Calculated properties

Crystal; Symmetry; Case; Functional; Cell volume per atom [A^3/atom]
H4NiO2Br2; No. 12; -; r²SCAN; 13.5
TaW5Cr; No. 42; -; GAM; 15.6
Ru2Al3; No. 139; -; HSE; 13.4
CsCrS2; No. 71; spin polarisation off; GGA-PBEsol; 27.2